Calculations on Sn on Si's site next to interstitial C in diamond cubic Si (Fd-3m) (net spin 1 μB at charge +1 and 0 μB at charge 0) with r²SCAN + one-dimensional multiphonon theory with HSE06 coupling (remark: from an extrapolated curve; other routes probably dominate; such values missed their lab check badly, and real capture can be far faster) yield a direct multiphonon electron capture cross-section at 300 K, charge state +1 of 7.1e-22 cm² and a direct multiphonon hole capture cross-section at 300 K, charge state 0 of 8.8e-15 cm².
Calculations on diffusion of the pair of substitutional P and a vacancy on Al sites in bulk CsCl-type IrAl with RPBE (remark: not checked against measurements) yield a migration energy of 2.32 eV.
Calculations on bismuth-site ruthenium in orthorhombic SrBi2Ta2O9 (Cmc21) with G₀W₀@r²SCAN + r²SCAN relaxation energies (remark: less sure for a partly filled d or f shell; an unsure finite-size correction; the carriers may be the host's own; a charge may not be stable; the host's gap is unsure; not converged with the cell's size; not checked against measurements) yield a transition level ε(+5/+4) measured from the VBM of 0.58 eV.
With PBEsol on r²SCAN geometries, we obtain for W migration by the vacancy mechanism in Ru2Al3 (I4/mmm) (on Al's site, paired with a vacancy of Al) (remark: the same calculation in r2SCAN missed its lab check) a diffusion activation energy at constant vacancy concentration of 1.33 eV.